DFT results

[DFT-PBEsol] HfTaSi (Pnma) (remark: doubtful: two programs disagree under PBEsol): Im(ñ) at 589 nm = 2.662, Im(ñ) at 193 nm = 2.020
[DFT-r2SCAN] TiNiSi-type MnCoGe (remark: doubtful: two programs disagree under PBEsol): Im(ñ) at 589 nm = 3.400
[DFT-r2SCAN] Cd3Hg3S4Se2 (P1), 1 + 1 superlattice (remark: doubtful: two programs disagree under PBEsol): Im(ñ) at 589 nm = 0.510
[DFT-r2SCAN] Nb2SiC (No. 194) (remark: doubtful: two programs disagree under PBEsol): Im(ñ) at 589 nm = 3.940
[DFT-PBEsol] TaNbCo8Cu2 (P-4m2), 1 + 1 superlattice (remark: doubtful: two programs disagree under PBEsol): Im(ñ) at 589 nm = 3.850, Im(ñ) at 193 nm = 2.416
[DFT-PBEsol] TaNb2WGa2 (No. 99), superlattice, 1/1 stacking (remark: doubtful: two programs disagree under PBEsol): Im(ñ) at 589 nm = 2.853
[DFT-r2SCAN] ZrTa2N (No. 129) (remark: doubtful: two programs disagree under PBEsol): Im(ñ) at 589 nm = 3.008
[DFT-PBEsol] Cr2CN (P-6m2), 1 + 1 superlattice (remark: doubtful: two programs disagree under PBEsol): Im(ñ) at 589 nm = 4.551
[DFT-PBEsol] Nb2Pd (No. 140) (remark: doubtful: two programs disagree under PBEsol): Im(ñ) at 589 nm = 4.322
[TM] PtMg3 (No. 221) (remark: doubtful): Im(ñ) at 589 nm = 4.032